Compound & Symmetry & System & Theory & Remark & Net spin moment of the cell [μB] & Largest spin moment on one atom [μB] \\
\hline
MgSc2MoO6 & R3 & neutral O interstitial, 40-atom cell & PBEsol & - & 6 & 0.935 \\
SiBi4Se7 & P-3m1 & Ge_Bi defect (site 1 of 2), 1 in 12 & r2SCAN & doubtful: the moment doesn't fit the electron count, so bands are partly filled on this k-mesh & 0.514 & 0.037 \\